At the r2SCAN molecular dynamics level, the recoil ejection of Ge from the surface of Cl-terminated Ge(100)-(2×1) (one Cl per dimer atom) (kick along the outward normal to the Ge atom, which has 4 Ge-Ge bonds to the surface and lies 3.28 Å below the highest atom, 1.28 nm² cell at 0 K, one trajectory after a recoil of 10.42 eV) shows a magnetic moment within the Ge's atomic spheres (at 9.99 fs) of 0.00 μB, a magnetic moment within the Ge's atomic spheres (at 21.59 fs) of 0.00 μB, a magnetic moment within the Ge's atomic spheres (at 34.85 fs) of 0.00 μB, a magnetic moment within the Ge's atomic spheres (at 49.47 fs) of 0.00 μB, a magnetic moment within the Ge's atomic spheres (at 65.48 fs) of 0.00 μB and a magnetic moment within the Ge's atomic spheres (at 82.36 fs) of 0.00 μB.